## Cu2Te2Se (P-1)
r²SCAN results
nearest-neighbour Cu–Se distance: 2.35 Å
nearest-neighbour Cu–Te distance: 2.54 Å

## CuRbCsBr4 (P2_1)
r²SCAN+U+rVV10 results
nearest-neighbour Cu–Br distance: 2.36 Å
nearest-neighbour Rb–Br distance: 3.37 Å
nearest-neighbour Cs–Br distance: 3.64 Å

## AlZnCuNi (P4mm)
r²SCAN results
nearest-neighbour Ni–Al distance: 2.44 Å
nearest-neighbour Ni–Zn distance: 2.51 Å
nearest-neighbour Cu–Zn distance: 2.53 Å

## BaCu4O4 (P4/nbm)
r²SCAN results
nearest-neighbour Cu–O distance: 1.79 Å
nearest-neighbour Ba–O distance: 2.77 Å

## Zn5CuPd4 (P4/mmm)
r²SCAN results
nearest-neighbour Cu–Zn distance: 2.53 Å
nearest-neighbour Pd–Zn distance: 2.63 Å

## DyAgTe2 (P-421m)
r²SCAN+rVV10 results
nearest-neighbour Ag–Te distance: 2.88 Å
nearest-neighbour Dy–Te distance: 3.01 Å

## T′-phase samarium cuprate
r²SCAN+U results
nearest-neighbour Cu–O distance: 1.96 Å
nearest-neighbour Sm–O distance: 2.30 Å

## Ga8Cu3Pd2 (Cmmm)
r²SCAN results
nearest-neighbour Pd–Ga distance: 2.48 Å
nearest-neighbour Cu–Ga distance: 2.57 Å